DFT results

crystal; theory; remark; result
monoclinic Pt3Si(11-1) on top of cubic MgCu2(111); r2SCAN+rVV10; -; "work of separation 3.53 J/m²; shortest distance across 2.44 Å; contact potential 1.26 eV"
tetragonal FePt(001) on top of cubic TaN(100); r2SCAN+rVV10; -; "work of separation 3.31 J/m²; shortest distance across 2.44 Å; contact potential 2.17 eV"
rhombohedral SrSn2As2(0001) on top of tetragonal MgF2(100); r2SCAN+rVV10; this method failed a lab check: work of separation; work of separation 0.18 J/m²
trigonal Zr5Te6(10-11) on top of rhombohedral Ti8C5(01-12); r2SCAN+rVV10; -; "work of separation 1.63 J/m²; shortest distance across 2.31 Å; contact potential 0.40 eV"
Hf(0001) on Ti-ended Ti2AlC(0001) (211 MAX structure); r2SCAN+rVV10; -; "work of separation 4.28 J/m²; work of adhesion (at most twice the metal's surface energy) 4.28 J/m²; contact angle 12 degrees; spacing 2.65 Å"
Fm-3m AgCl(100) on P-3m1 CaCd2Sb2(0001); r2SCAN+rVV10; -; "work of separation 0.84 J/m²; shortest distance across 2.69 Å; interface dipole 1.01 eV"
orthorhombic V2B3(010) on top of cubic ZnTe(110); r2SCAN+rVV10; this method failed a lab check: work of separation; work of separation 2.01 J/m²
rhombohedral Ba2PCl(10-14) on top of cubic CdTe(100); r2SCAN+rVV10; -; "work of separation 0.83 J/m²; shortest distance across 2.55 Å; interface dipole -2.06 eV"